Calculated properties

PBEsol gives the band of the antisymmetric C-H stretch of CH3 bonded to C (4 modes per cell) at the reacting site after the step O-H* + SiMe3(NEt2) → O-SiMe2(NEt2)* + CH4 on amorphous SiO2 with 4.1 OH per nm² (1.5 nm² cell) (remark: not checked against measurements; one small patch, and a learned potential made the glass; the product may have lower forms; rough, from few k-points) an in-plane infrared intensity I_x + I_y per cell of 72 km/mol.

PBEsol predicts that the band of the N-H stretch of weakly hydrogen-bonded NH bonded to two Si (one mode per cell) at the reacting site after the step O-H* + SiMe3(NMe2) → O-SiMe3* + HNMe2 on β-phase Si3N4 (0001) surface with areal densities of 6.0 OH/nm² and 6.0 NH/nm² (cell area 1.5 nm²) (remark: not checked against measurements; the product may have lower forms) has an infrared intensity per cell for polarization perpendicular to the surface of 30 km/mol.

rev-vdW-DF2 predicts that the band of the Hf-N stretch of N bonded to two C and Hf (mixed with the rock of CH3 bonded to N; symmetric N-C stretch of CH3 bonded to N; 2 modes per cell) at the reacting site after the step S-H* + Hf(NMe2)4 → S-Hf(NMe2)3* + HNMe2 on (SH + H)/Ge(100)-(2×1) with one pair on every dimer and all pairs oriented alike along the row (cell area 1.3 nm²) (remark: not checked against measurements; the product may have lower forms) has an infrared intensity per cell for polarization perpendicular to the surface of 4.2 km/mol.

r2SCAN+rVV10 predicts that the band of the skeletal bend at CH bonded to two C and Co (mixed with the antisymmetric Co-C stretch of CH bonded to two C and Co; 2 modes per cell) at the reacting site after the step CoCp(CO)2 → Co(C5H5)(CO)* + CO* on bare Mo(110) (1.1 nm² cell) (remark: not checked against measurements; the product may have lower forms) has an infrared intensity per cell for polarization perpendicular to the surface of 2.2 km/mol.

r2SCAN+rVV10 predicts that the band of the bend of OH bonded to three La (mixed with the bend of OH bonded to Hf and two La; the 3rd highest in wavenumber of 4 such; 6 modes per cell) at the reacting site before the step O-H* + O-HfCl3* → (O)2HfCl2* + HCl (earlier: HfCl4 binds at O-H and loses Cl as HCl) on hydroxylated (0001) surface of hexagonal La2O3 with 10.0 OH groups per square nanometer (cell area 1.2 nm²) (remark: not checked against measurements; one of several forms of this termination) has an infrared intensity per cell for polarization perpendicular to the surface of 8.8 km/mol.

r2SCAN+rVV10 gives the band of the bend of SiH bonded to three Si (6 modes per cell) at the reacting site before the step Si-H* + Si(nPr)Cl3 → Si-Si(nPr)Cl2* + HCl on Si(100)-(2×1) with the dangling bond of each dimer atom saturated by H (cell area 1.2 nm²) (remark: not checked against measurements) an infrared intensity per cell for polarization perpendicular to the surface of 0.7 km/mol.

rev-vdW-DF2 gives the band of the symmetric Ru-C stretch of CH3 bonded to three Ru (3 modes per cell) at the reacting site after the step AlMe2* → AlMe* + Me* (earlier: AlMe3 monomer dissociates at its bond to Me) on uncovered (0001) face of ruthenium (cell area 1.0 nm²) (remark: not checked against measurements; one Me had left the Al atom beforehand, which the equation doesn't show; the product may have lower forms) an infrared intensity per cell for polarization perpendicular to the surface of 0.9 km/mol.

r2SCAN+rVV10 predicts that the band of the bend of OH bonded to two Hf (the lower in wavenumber of 2 such; one mode per cell) at the reacting site before the step O-H* + AlEt3 → O-AlEt2* + C2H6 on hydroxylated (-111) surface of monoclinic HfO2 with 2.3 terminal OH/nm² and 2.3 bridging OH/nm² (cell area 1.3 nm²) (remark: not checked against measurements) has an infrared intensity per cell for polarization perpendicular to the surface of 36 km/mol.

rev-vdW-DF2 gives the band of the rock of CH3 bonded to C (the 2nd highest in wavenumber of 3 such; 2 modes per cell) at the reacting site before the step O-SiH2(NHtBu)* + H2O → O-SiH2(OH)* + tBuNH2 (earlier: SiH2(NHtBu)2 binds at O-H and loses NHtBu as tBuNH2) on a-InGaZnO4 (6.9 OH/nm²) (cell area 1.2 nm²) (remark: not checked against measurements; one small patch, and a learned potential made the glass) an infrared intensity per cell for polarization perpendicular to the surface of 1.4 km/mol.

rev-vdW-DF2 gives the band of the bend of OH bonded to two Ir (mixed with the bend of CH bonded to two C and Ru; the lower in wavenumber of 2 such; one mode per cell) at the reacting site after the step RuCp2 → C10H9Ru* + H* (RuCp2 dissociates at a C-H bond of a ring) on Ir(111)-(2×2)-O (fcc hollow, 1/4 ML) (cell area 1.0 nm²) (remark: not checked against measurements; the product may have lower forms) an infrared intensity per cell for polarization perpendicular to the surface of 2.0 km/mol.

rev-vdW-DF2 gives the band of the C-H stretch of CH3 bonded to N (the lower in wavenumber of 2 such; 4 modes per cell) at the reacting site after the step SiMe2(NMe2)2 → SiMe2(NMe2)* + NMe2* on clean (0001) face of α-phase Al2O3 (cell area 1.4 nm²) (remark: not checked against measurements; other bonds also changed, which the equation doesn't show; the product may have lower forms) an infrared intensity per cell for polarization perpendicular to the surface of 120 km/mol.

r2SCAN+rVV10 gives the band of the Hf-O stretch of OH bonded to Hf and Zn (one mode per cell) at the reacting site after the step O-H* + HfCl4 → O-HfCl3* + HCl on hydroxyl-covered wurtzite-type ZnO(0001) with 5.6 bridged OH groups per nm² (cell area 1.1 nm²) (remark: not checked against measurements; the slab has an unscreened polarization field; the product may have lower forms) an infrared intensity per cell for polarization perpendicular to the surface of 15 km/mol.